Simulation summary

| crystal | space group | system | theory | remark | result |
|---|---|---|---|---|---|
| amorphous InGaZnO_x (In/Ga/Zn molar ratio 3/1/1) | - | O atom (bonded to 3 In; 2.60 Å from the defect) at an O vacancy (charge +2; the missing O was bonded to 1 In and 2 Ga; nearest metals Ga at 2.1 Å, Ga at 2.2 Å, In at 2.8 Å, In at 3.4 Å and In at 3.5 Å) | r2SCAN | not checked against measurements; a learned potential made the glass; without the cell's charged background, about 0.2 eV higher per unit of positive charge; with the core hole its sign may differ | initial-state contribution to the O 1s binding energy shift from the average over O atoms in the defect-free film -0.67 eV; O 1s binding energy shift in the initial-state approximation, relative to the same atom without the defect 0.26 eV |
| rutile SnO2 | P4_2/mnm | complex formed by an aluminum substitutional on tin and a nitrogen substitutional on oxygen, charge +4, C1 symmetry, local vibrational mode: the highest of 6 found about its light atoms | RPBE at r2SCAN's lattice | its lab check passed, but had no case like this; the defect has a further local mode, which wasn't calculated | vibrational frequency in the harmonic approximation 1228 cm-1 |
| F/a-HfO2 at 6.7 F atoms nm⁻² | - | Cl atom (bonded to Cl) of intact adsorbed Cl2, surface coverage 0.84 nm⁻² | PBEsol ΔSCF on r2SCAN+rVV10 geometries | its lab check passed, but had no case like this; one small patch, and a learned potential made the glass; the surface is metastable, as it has a lower form; less sure, as electrons probably drifted into a level that the hole pulls down | Cl 2p3/2 BE (vs. E_vac of the adsorbate-free surface, one-point calibration to experiment) 206.28 eV |
| Ta | Im-3m | beryllium interstitial | r2SCAN | - | Bader charge on Be 0.15 e; atomic magnetic moment of beryllium 0 μB; Ω_rel 12.3 Å³; minimum Be-Ta distance 2.16 Å |
| single Cu adatom on the Al(111) surface whose outermost layer is one-quarter Sn | - | - | transition-state theory on r2SCAN+rVV10 | not checked against measurements; the adatom is metastable, as it's lower once it enters or rearranges the surface; the added element's arrangement is assumed; the prefactor is assumed, and may be tenfold off | exchange rate per path with a surface atom at 25 °C 770000 s⁻¹; exchange rate per path with a surface atom at 100 °C 1.7e+07 s⁻¹; exchange rate per path with a surface atom at 250 °C 5.8e+08 s⁻¹; exchange rate per path with a surface atom at 400 °C 4.1e+09 s⁻¹ |
| a-InGaZnO4 model prepared by cooling at 270 K/ps | - | 13 non-hydroxyl O atoms (those within 4 Å of the defect) at interstitial H (charge +1; as a hydroxyl; nearest metals Ga at 2.4 Å, Zn at 2.5 Å, Ga at 3.2 Å, Ga at 3.3 Å and In at 3.4 Å) | r2SCAN | not checked against measurements; a learned potential made the glass; without the cell's charged background, about 0.2 eV higher per unit of positive charge | initial-state contribution to the mean oxygen 1s binding-energy shift from the same atoms in the absence of the defect 0.09 eV |
| amorphous TeO2 | - | reaction Te-O + NH3 → Te-NH2 + H-O of one molecule with one Te-O bond, at one 1.99 Å bond picked as typical, with the attacked Te bonded to 4 O, and the leaving O to 2 Te at an angle of 126° to the bond, before the molecule comes | r2SCAN+rVV10 | a learned potential made the glass | Bader charge on the attacked Te atom 2.36 e; atoms-in-molecules (AIM) net charge of the leaving oxygen -1.16 e |
| a-InGaO (In:Ga = 2:1) | - | O atom (bonded to 3 In and 1 Ga; 3.95 Å from the defect) at interstitial H (charge -1; as a hydroxyl; nearest metals Ga at 2.5 Å, In at 2.6 Å, In at 2.7 Å, Ga at 2.8 Å and In at 3.5 Å) | HSE06 on r2SCAN geometries | such values missed their lab check; a learned potential made the glass; it may ionize in a larger cell; metals trap two of the electrons, and in HSE06 such forms are almost never as stable as charge +1 | ¹⁷O quadrupole coupling C_Q (eQV_zz/h) 2.38 MHz |
| diffusion of Mg along the Rh(111)–α-Al2O3(0001) coincidence boundary, Al2O3 being Al-terminated | - | domain-matched at 3:1 surface unit cells, 30° twist, Al2O3 carrying strains of -2.2% and -2.2% | PBEsol | the same calculation in r2SCAN missed its lab check; an idealized interface; the cell's two interfaces act on each other across the thin layer | Q = E_f + E_m along [-101] (E_f = 0 if no defect must form) 1.92 eV; Q = E_f + E_m along [1-21] (E_f = 0 if no defect must form) 1.92 eV; change in diffusion activation energy from bulk to boundary (direction of lowest activation energy) -2.00 eV; minimum Q_gb plus segregation energy, relative to lattice diffusion -2.50 eV |
| free-standing (001) slab of monoclinic (P21/c) ZrO2 with 6 cation layers | - | (2×1) slab cell, clean, 1 Ba-for-Zr substitution and 1 V_O per 54 Å² surface unit cell, dopants at the slab centre | r2SCAN+rVV10 | not checked against measurements; the doped film is only metastable | average change in bond vectors upon doping, cation layer 1 counted inward from the surface, mean over both sides 0.16 Å; average change in bond vectors upon doping, cation layer 2 counted inward from the surface, mean over both sides 0.30 Å; average change in bond vectors upon doping, cation layer 3 counted inward from the surface, mean over both sides 0.50 Å |
| gaseous SeCl(SMe) | - | name: chloro(methanethiolato)selenium | ωB97M-V//ωB97X-D3(BJ) | - | Se 4p component of the MO hosting the attached electron after geometry relaxation of the anion 47 %; Cl 3p component of the MO hosting the attached electron after geometry relaxation of the anion 41 %; S 3p component of the MO hosting the attached electron after geometry relaxation of the anion 8 % |
| Mo | Im-3m | Ru_Mo + H_i defect complex, 108-site cell, d_pair = 2.85 Å, 2 host neighbors in common, CN(H–Mo) = 4 | PBEsol on rescaled r2SCAN geometries | not checked against measurements | pair binding energy (positive when binding is favorable) 0.001 eV |